Calculated properties

Crystal; Space group; Theory; Direction-averaged hole mass m_h (harmonic mean) [mₑ]
monoclinic Ca2La2AlGaS8; Pm; DFT-PBEsol; 0.551